crystal	space group	case	theory	remark	Bader charge of the Y atom (defect charge +1) [e]
zinc blende Ge0.5Si0.5	F-43m	Y_Ge	r2SCAN	this charge state isn't settled	1.65